B3-type AlN with cation-site occupancies of 16.7% Ca and 16.7% Si (σ = 0, single SQS configuration, Al₃₂Ca₈Si₈N₄₈) was studied in LDA (remark: not checked against measurements), where its a lattice parameter equals 4.437 Å. Within PBEsol ΔSCF on r2SCAN+rVV10 geometries, an N atom (in a molecule with no bond to the surface; bonded to 2 C and Si; accepting an H bond from O; one of 2 alike) of intact adsorbed SiMe2(NMe2)2 on amorphous SiO2 with 4.1 OH per nm² (coverage 0.69 per nm²) (remark: not checked against measurements; one small patch, and a learned potential made the glass; the surface is metastable, as it has a lower form) is found to have a N 1s core-level shift with respect to N bound to 2 C and Si in gaseous bis(dimethylamino)dimethylsilane of 0.99 eV.